{"formula": "unimolecular gas-phase decomposition of SiCl2(OH)2 to SiCl2(OH) + OH", "xc": "ωB97M-V//ωB97X-D3(BJ)", "remark": "not checked against measurements", "0 K bond dissociation energy [eV]": 5.69}
{"formula": "S solute at the fcc Cu Σ5 (001) twist boundary", "case": "occupying Cu lattice sites, 3.13 solutes per nm²", "xc": "PBEsol + Landauer transport", "remark": "the same calculation in r2SCAN missed its lab check on pure metals' clean boundaries; the solute changed the boundary's structure; may not be converged", "impurity-induced excess boundary resistance (resistance × area) [fΩ m²]": 0.497, "areal resistance [fΩ m²]": 0.657, "average reflection probability R [%]": 42.1, "Landauer G/A [×10¹⁵ S/m²]": 0.6418}
{"formula": "the reaction cyclo[CH(CH3)CH2CH2CH2CH2]* → cyclo[C(CH3)CH2CH2CH2CH2]* + H* on Si-terminated PtSi(011) (axes b < a < c)", "xc": "r2SCAN+rVV10//rev-vdW-DF2", "remark": "the same calculation in rev-vdW-DF2 missed its lab check; further bonds break past the saddle", "activation energy from the adsorbed reactant [eV]": 0.93, "saddle-point energy with respect to the gaseous reactant [eV]": 0.36}
{"formula": "gas-phase protolysis Ir(EtCp)(cod) + HCOOH → Ir(HCOO)(cod) + EtCpH", "case": "EtCpH: 1-ethylcyclopentadiene, cod: 1,5-cyclooctadiene", "xc": "transition-state theory with Eckart tunneling on ωB97M-V//ωB97X-D3(BJ)", "remark": "this method missed its lab check on rates", "log10 of the per-collision reaction probability at 100 °C in the high-pressure limit": -21.4, "log10 of the per-collision reaction probability at 200 °C in the high-pressure limit": -18.2, "log10 of the per-collision reaction probability at 300 °C in the high-pressure limit": -16.1, "log10 of the per-collision reaction probability at 400 °C in the high-pressure limit": -14.5}
{"formula": "Pd5 cluster on Co(0001)", "case": "lowest-energy geometry found, no chemical reaction with the support", "xc": "RPBE", "remark": "the same calculation in r2SCAN+rVV10 missed its lab check; a larger cell may hold a lower, longer shape; this method wrongly makes the bulk metal magnetic", "energy per atom relative to the bulk metal [eV]": 0.04}
{"formula": "a-HfO2/1L-MoS2 heterostructure", "case": "O atom (bonded to 3 Hf at 2.06 to 2.11 Å; 1.5 Å into the amorphous HfO2 from the interface) in a stack", "xc": "HSE06 on HSE06+D3(BJ) geometries", "remark": "one small model of the interface", "IAO partial charge on O in the ground state [e]": -0.79}
{"formula": "In-Ga-Zn oxide (amorphous, 4:2:3 metal atomic ratio)", "case": "O atom (bonded to 1 In, 1 Ga and 2 Zn; 2.95 Å from the defect) at an O vacancy holding one H (charge +1; as H on metal; the missing O was bonded to 2 In and 1 Ga; nearest metals Ga at 1.7 Å, In at 2.2 Å, In at 2.3 Å, Zn at 2.7 Å and Zn at 3.5 Å)", "xc": "r²SCAN", "remark": "such values missed their lab check; a learned potential made the glass; the sign means little, as η is near 1", "NQCC C_Q for ¹⁷O [MHz]": -3.94, "EFG tensor asymmetry": 0.97}
{"formula": "gas-phase reaction BMe2Br → BMeBr + Me", "xc": "a collision-limit estimate on CCSD(T)//PBE0-D3(BJ)", "remark": "not checked against measurements", "maximum possible log10 k∞ at 200 °C, k∞ in s⁻¹": -29.1, "maximum possible log10 k∞ at 300 °C, k∞ in s⁻¹": -20.8, "maximum possible log10 k∞ at 400 °C, k∞ in s⁻¹": -14.9}
{"formula": "Ge wet-etch step modeled by Ge-Ge cleavage of the Ge(GeH3)F2-GeH3 cluster with HF in water", "case": "direct mechanism with no adduct intermediate, 3 additional explicit waters, etchant concentration 1 mol/L", "xc": "PBE0-D3(BJ)/SMD//B3LYP-D4", "remark": "this method missed its lab check; the change with temperature is unreliable; ωB97M-V's barriers for Ge and SiGe are far above those from measured etch rates", "common logarithm of the transition-state theory (TST) rate per bond per second in 1 molar etchant at 80 °C": -10.6}
{"formula": "β-Si3N4(0001) with 6.0 NH2/nm² and 6.0 NH/nm²", "case": "band of the N-H stretch of weakly hydrogen-bonded NH2 bonded to Hf and Si (the lower in wavenumber of 2 such; one mode per cell) at the reacting site after the step N-HfCl3* + NH3 → N-HfCl2(NH2)* + HCl (earlier: HfCl4 binds at N-H and loses Cl as HCl), 1.5 nm² supercell", "xc": "rev-vdW-DF2", "remark": "not checked against measurements; the product may have lower forms", "IR band intensity per simulation cell (electric field along the surface normal) [km/mol]": 32}
{"formula": "(101) surface of α-cristobalite SiO2 bearing 2.4 trimethylsiloxy and 2.4 OH groups per square nanometer", "case": "C atom (in C6H10; bonded to 3 H and C; one of 2 alike) of reacted 3-hexyne (turned into C7H13 (with CH3 from the slab, on Si)), coverage = 0.61/nm2", "xc": "PBEsol ΔSCF on r2SCAN+rVV10 geometries", "remark": "not checked against measurements; one of several forms of this termination; other products may be lower", "core-level C 1s binding-energy shift (relative to C bonded to 3 H and C in gaseous hexyne) [eV]": -1.50}
{"formula": "the aqueous cleavage of the Si-N bond of Si(NH2)2F-NHSiH3 (a cluster model of silicon nitride) by H2O2 (keeping its O-O bond)", "case": "3 further explicit waters, etchant at 1 mol/L, associative path", "xc": "ωB97M-V/C-PCM//B3LYP-D4", "remark": "this method missed its lab check", "free energy of the product complex with respect to the isolated reactants at 25 °C [kJ mol⁻¹]": -29.6}
{"formula": "the (201) twin boundary in β-Ga2O3", "xc": "PBEsol", "remark": "not checked against measurements; may depend on the cell's size", "excess energy of the grain boundary per unit area [J/m2]": 1.013}
{"formula": "freestanding rutile-type GeO2 (P42/mnm) nanosheet with (100) faces and a thickness of 10 cation layers", "case": "without adsorbed species", "xc": "r2SCAN+rVV10", "remark": "not checked against measurements", "average Bader charge per cation in cation layer 1 from each surface, both sides averaged [e]": 2.45, "average Bader charge per cation in cation layer 2 from each surface, both sides averaged [e]": 2.58, "average Bader charge per cation in cation layer 3 from each surface, both sides averaged [e]": 2.59, "average Bader charge per cation in cation layer 4 from each surface, both sides averaged [e]": 2.59, "average Bader charge per cation in cation layer 5 from each surface, both sides averaged [e]": 2.59}
{"formula": "amorphous InGaZnO4 of low density (5.24 g/cm³)", "case": "O atom (bonded to 3 In and 1 Ga; 2.68 Å from the defect) at an O vacancy holding two H (charge +2; as one H on metal and a hydroxyl; the missing O was bonded to 2 In and 1 Ga; nearest metals Ga at 1.8 Å, In at 2.3 Å, In at 2.4 Å, Ga at 3.2 Å and In at 3.4 Å)", "xc": "r²SCAN", "remark": "not checked against measurements; a learned potential made the glass; without the cell's charged background, about 0.2 eV higher per unit of positive charge; with the core hole its sign may differ", "initial-state O 1s core-level binding energy shift relative to the O average in the defect-free film [eV]": 0.64, "ΔE_B(O 1s, initial state) with respect to the same site in the defect-free cell [eV]": 0.53}
{"formula": "reaction Ir(Me-amd)(CO)2* → Ir(Me-amd)(CO)* + CO* on Al/Ir-terminated IrAl(110)", "case": "Me-amd: N,N'-dimethylacetamidinate", "xc": "RPBE//rev-vdW-DF2", "remark": "this method puts whole depositions too far uphill", "ΔE of reaction with adsorbates at infinite separation [eV]": -0.84}